Simulation summary

r2SCAN predicts that VCoNiGa (I-4m2) has a site moments (V) of 1.01 μB, a site moments (Co) of 1.36 μB and a site moments (Ni) of 0.62 μB.
r2SCAN+U+rVV10 gives Fe2HCl6 (P-1) a nearest neighbours (H–Cl) of 1.32 Å and a nearest neighbours (Fe–Cl) of 2.14 Å.
r2SCAN gives ordered W0.5Mo0.5 (Cm) a colour CIELAB (L*) of 80, a colour CIELAB (a*) of 1, a colour CIELAB (b*) of 1 and a colour CIELAB (C*) of 1.
r2SCAN gives Ca2NiPt3Al4 (P-4m2) an absorption of a small sphere in water (400 to 700 nm) of 26 μm²/μm³ and an absorption of a small sphere in water (700 to 1350 nm) of 4.2 μm²/μm³.
r2SCAN+U gives Na-ordered P2-NaCo2O4 (Pmmn) a mean Bader basin volume (Na) of 8.9 Å³, a mean Bader basin volume (Co) of 6.9 Å³ and a mean Bader basin volume (O) of 13.1 Å³.
r2SCAN predicts that Ag5MnSe5 (C2/m) has a nearest neighbours (Mn–Se) of 2.53 Å and a nearest neighbours (Ag–Se) of 2.56 Å.
r2SCAN predicts that NbMoSi (Pnma) has a nearest neighbours (Mo–Si) of 2.47 Å and a nearest neighbours (Nb–Si) of 2.63 Å.
r2SCAN gives Y2Pd4InGa3 (P-4m2) a unscreened plasma energy of free electrons of 4.86 eV, a least unscreened plasma energy over polarisations of 3.97 eV, a lowest plasmon of 13.06 eV, a plasmonic quality −ε1/ε2 at 633 nm of 0.89, a sunlight absorbed by an opaque piece of 35 % and a daylight through a 10 nm film of 44 %.
r2SCAN+rVV10 shifted to the HSE06 gap predicts that C8H15F6N2P (P21/m) has a refractive index at long wavelengths of 1.53, an electronic permittivity of 2.33, a refractive index at 589 nm of 1.54, a birefringence at long wavelengths of 0.127, a birefringence at 589 nm of 0.137 and a Abbe number of 56.
r2SCAN+SOC gives alpha-hafnium tetrafluoride a r2SCAN gap with the coupling of 6.60 eV.
r2SCAN predicts that MnFe (Pmma) has a mean Bader basin volume (Mn) of 13.0 Å³ and a mean Bader basin volume (Fe) of 13.8 Å³.
r2SCAN predicts that Na2IrTeO6 (R3) has a mean spins with what they induce (Ir) of 0.99 μB.
r2SCAN gives YAu9Zn3 (C2/m) a plasma frequency of 5.31 eV, a rms Fermi velocity of 7.69 ×10⁵ m/s, a resistivity times mean free path of 14.2 ×10⁻¹⁶ Ω m², a lowest plasma frequency of 5.04 eV, a highest plasma frequency of 5.47 eV and a resistivity times mean free path along best axis of 13.4 ×10⁻¹⁶ Ω m².
r2SCAN+rVV10 shifted to the HSE06 gap gives C2H7O8P2Yb (P-1) a refractive index at long wavelengths of 1.58, an electronic permittivity of 2.48, a refractive index at 589 nm of 1.59, a birefringence at long wavelengths of 0.042, a birefringence at 589 nm of 0.046 and a Abbe number of 62.
r2SCAN+U gives CoGaF5 (C2/c) a hole mass (at 2° from a) of 39 m_e.
r2SCAN predicts that Ba2SrPt2 (P4/mbm) has a resistivity times mean free path along worst axis of 56.7 ×10⁻¹⁶ Ω m².
r2SCAN+rVV10 gives FrNbS3 (Pnma) an energy above hull of 0.0 meV/atom, a density of 4.58 g/cm³ and a formation energy with spin-orbit coupling of -1.309 eV/atom.
r2SCAN predicts that Ba2Zn(BO3)2 (R-3m) has an energy of formation of -2.72 eV/atom.
r2SCAN+U gives Rb2Ni3PdF12 (R-3m) a nearest neighbours (Pd–F) of 1.93 Å, a nearest neighbours (Ni–F) of 1.96 Å and a nearest neighbours (Rb–F) of 2.90 Å.
r2SCAN gives Y2RhGeSi (C2/m) an interband ε2 (0.5 eV) of 40, an interband ε2 (0.75 eV) of 33, an interband ε2 (1 eV) of 27, an interband ε2 (1.25 eV) of 21, an interband ε2 (1.5 eV) of 18 and an interband ε2 (2 eV) of 15.
r2SCAN gives LiMgPdSn-type MnCoNiGa an electrons per atom (filled shells, Ga 4s) of 1.3, a band centre from the Fermi level (filled shells, Ga 4s) of -7.67 eV, an electrons per atom (filled shells, Ga 4p) of 2.8 and a band centre from the Fermi level (filled shells, Ga 4p) of -3.88 eV.
r2SCAN predicts that LaMg10Ag2 (Fmmm) has a mean Bader charge (La) of 1.09 e and a mean Bader charge (Ag) of -2.68 e.
r2SCAN gives MgPdP (P21/m) an interband ε2 (3 eV) of 11 and an interband ε2 (5 eV) of 8.4.
r2SCAN gives V5Cr4Au (P4/mmm) a magnetisation of 0.015 T and a spin polarisation at Fermi level of 74 %.
r2SCAN predicts that BaMgAgSn2 (I-4m2) has an absorption of a small sphere in water (400 to 700 nm) of 15 μm²/μm³ and an absorption of a small sphere in water (700 to 1350 nm) of 7.8 μm²/μm³.
r2SCAN gives SrCa8Pd6 (R-3) a states at the Fermi level of 0.41 per eV per atom.
r2SCAN predicts that Na2Cu(SeO4)2 (P-1) has an electron mass (at 8° from a) of 7.0 m_e and an electron mass (at 9° from the normal to the ac plane) of 29 m_e.
r2SCAN predicts that Ba2PdPt (P21/m) has a shear modulus of 16.3 GPa, a Young's modulus of 43.0 GPa, a Poisson ratio of 0.32, a density of 7.96 g/cm³, a hydrostatic bulk modulus of 39.2 GPa and a universal anisotropy index of 0.22.
r2SCAN+rVV10 gives Y6Pt2Te3S (C2/m) an elastic constant (C11) of 117 GPa, an elastic constant (C12) of 43.5 GPa, an elastic constant (C13) of 51.1 GPa, an elastic constant (C22) of 115 GPa, an elastic constant (C23) of 52.9 GPa and an elastic constant (C33) of 114 GPa.
r2SCAN+rVV10 gives AuSb2As2 (C2/m) an energy of formation of 0.07 eV/atom.
HSE06 gives AgVOF4 (P21/c) a computed least direct gap of 3.29 eV and a computed band gap with spin-orbit coupling of 3.22 eV.
r2SCAN+rVV10 shifted to the HSE06 gap predicts that C7H6N2S (P21/m) has an onset of direct absorption at 1 per μm of 4.23 eV, a computed onset above band gap of 0.07 eV, an onset of direct absorption at 10 per μm of 4.29 eV, a direct absorption at 589 nm of 0.00 per μm and an efficiency of an ideal solar cell 0.5 μm thick by direct absorption of 0.0 %.